Simulation summary

compound & symmetry & case & functional & calculated E$_{g}$ (direct) [eV] & observed \\
\hline
RbCl & Pm-3m & -1.2% biaxial strain in the (110) plane & PBEsol & 5.059 & unstrained RbCl (Fm-3m): band gap 8.29 eV \\